Calculated properties

crystal; symmetry; functional; result
NbNiV; Imma; r2SCAN; "quadrupole coupling size (V) 2.37 MHz; highest NQR line (V) 0.483 MHz; field gradient Vzz (Ni) -2.79 ×10²¹ V/m²; field gradient's asymmetry (Ni) 0.51; quadrupole coupling size (Ni) 10.9 MHz; highest NQR line (Ni) 5.70 MHz"
CrKO6Te; P312; r2SCAN; "quadrupole coupling size (Cr) 42.1 MHz; highest NQR line (Cr) 21.0 MHz; field gradient Vzz (Te) 2.22 ×10²¹ V/m²; field gradient's asymmetry (Te) 0.09; field gradient Vzz (O) 7.91 ×10²¹ V/m²; field gradient's asymmetry (O) 0.59"